Simulation summary

Task: estimate the MACE-MPA-0 (machine-learned potential) result for substitutional Na on the Y site in A-type yttrium sesquioxide (1 of 18 replaced).
Answer: substitution energy 6.16 eV

Task: estimate the r2SCAN+D3(BJ) result for substitutional Ti on the Y site in Sc₆Y₂O [No. 225] (1 of 8 replaced).
Answer: substitution energy 0.18 eV

Q: What does HSE06 hybrid DFT give for substitutional Ag on the Zn site (next to 4 Pt and 4 Zn) in Zn₂PtZr [No. 216] (1 of 16 replaced) (remark: doubtful: it includes the strain energy of another functional's geometry)?
A: The substitution energy is 0.87 eV.

Q: What does SCAN+rVV10 give for substitutional Cl on the N site in rocksalt hafnium(III) nitride [No. 225] (1 of 27 replaced) (remark: doubtful: it includes the strain energy of another functional's geometry)?
A: The substitution energy is 5.59 eV.